{"compound": "BeO", "space_group": "P63/m", "system": "at 4.5 GPa", "method": "PET-OMat-S+D3(BJ) (machine-learned potential)", "directionally averaged lattice thermal conductivity κL at room temperature [W/(m K)]": 102.5, "in-plane (⊥ c) lattice thermal conductivity at room temperature [W/(m K)]": 66.52, "lattice thermal conductivity in the c direction at room temperature [W/(m K)]": 174.3, "κl,avg (300 K, no isotope scattering) [W/(m K)]": 102.8, "expt.": "BeO (P63mc) at ambient pressure: thermal conductivity 272 W/(m K) (ceramic, 300 K, 2% porosity), thermal conductivity 240 W/(m K) (99.5% pure ceramic); BeO (bromellite, P63mc) at ambient pressure: thermal conductivity 370 W/(m K) (in the basal plane)"}
{"compound": "cubic In4PN3", "space_group": "#215", "method": "DFT (PBEsol)", "directionally averaged lattice thermal conductivity κL at room temperature [W/(m K)]": 30.73, "κl,avg (300 K, no isotope scattering) [W/(m K)]": 30.82}
{"compound": "orthorhombic ordered Ga0.5Al0.5As0.5Sb0.5", "space_group": "#25", "system": "P = 3 GPa", "method": "DFT (r2SCAN)", "directionally averaged lattice thermal conductivity κL at room temperature [W/(m K)]": 39.43, "κl,avg (300 K, no isotope scattering) [W/(m K)]": 40.15}
{"compound": "Föppl-structure lithium peroxide", "system": "(0001) in-plane biaxial strain of -0.8%", "method": "PET-OMat-S (machine-learned potential)", "directionally averaged lattice thermal conductivity κL at room temperature [W/(m K)]": 5.818, "in-plane (⊥ c) lattice thermal conductivity at room temperature [W/(m K)]": 6.059, "lattice thermal conductivity in the c direction at room temperature [W/(m K)]": 5.336, "κl,avg (300 K, no isotope scattering) [W/(m K)]": 5.874}
{"compound": "cubic cadmium selenide", "space_group": "#216", "system": "uniaxially strained by -0.8% along [111]", "method": "DFT (r2SCAN)", "directionally averaged lattice thermal conductivity κL at room temperature [W/(m K)]": 8.540, "in-plane (⊥ c) lattice thermal conductivity at room temperature [W/(m K)]": 8.494, "lattice thermal conductivity in the c direction at room temperature [W/(m K)]": 8.631, "κl,avg (300 K, no isotope scattering) [W/(m K)]": 8.854, "expt.": "CdSe (hexagonal, P63mc): thermal conductivity 6.9 W/(m K) (single crystal, along c, undoped); unstrained CdSe (hexagonal, point group 6mm, P63mc): thermal conductivity 6.2 W/(m K) (single crystal, in the basal plane, 293 K); unstrained CdSe (wurtzite, P63mc): thermal conductivity 0.09 W/(cm K) (300 K)"}
{"compound": "ε-indium monoselenide", "method": "PET-OMat-S+D3(BJ) (machine-learned potential)", "directionally averaged lattice thermal conductivity κL at room temperature [W/(m K)]": 6.926, "in-plane (⊥ c) lattice thermal conductivity at room temperature [W/(m K)]": 9.778, "lattice thermal conductivity in the c direction at room temperature [W/(m K)]": 1.223, "κl,avg (300 K, no isotope scattering) [W/(m K)]": 7.050, "expt.": "InSe (γ, R3m): thermal conductivity 0.76 W/(m K) (along c), thermal conductivity 8.5 W/(m K) (in the basal plane), thermal conductivity 1.74 W/(m K) (along c)"}
{"compound": "tetragonal Zr3SiO8", "space_group": "#121", "method": "DFT (PBEsol)", "remark": "doubtful: two programs disagree under PBEsol", "directionally averaged lattice thermal conductivity κL at room temperature [W/(m K)]": 3.647, "in-plane (⊥ c) lattice thermal conductivity at room temperature [W/(m K)]": 3.902, "lattice thermal conductivity in the c direction at room temperature [W/(m K)]": 3.138, "κl,avg (300 K, no isotope scattering) [W/(m K)]": 3.662}
{"compound": "trigonal Mg2ZnO3", "space_group": "#156", "method": "DFT (r2SCAN)", "directionally averaged lattice thermal conductivity κL at room temperature [W/(m K)]": 35.01, "in-plane (⊥ c) lattice thermal conductivity at room temperature [W/(m K)]": 43.88, "lattice thermal conductivity in the c direction at room temperature [W/(m K)]": 17.26, "κl,avg (300 K, no isotope scattering) [W/(m K)]": 37.81}